Simulation summary

compound, symmetry, theory, result
ordered Mg₀.₅Cd₀.₅O, "Pmc2₁, #26", HSE06, ε_inf 3.46; lowest Γ-point optical vibrational wavenumber 68 1/cm; highest Γ-point phonon frequency including LO–TO splitting 643 1/cm
MgZrO3, R-3, r²SCAN, ε_inf 3.86; lowest Γ-point optical vibrational wavenumber 176 1/cm; highest Γ-point phonon frequency including LO–TO splitting 738 1/cm; mean polar phonon frequency 316 1/cm
ordered MgSiAs₀.₅P₁.₅, "C2, #5", r2SCANh, ε_inf 7.60; lowest Γ-point optical vibrational wavenumber 116 1/cm; highest Γ-point phonon frequency including LO–TO splitting 517 1/cm
Tb₁₄Pb₃Se₂₄, "C2, #5", r²SCAN, ε_inf 9.45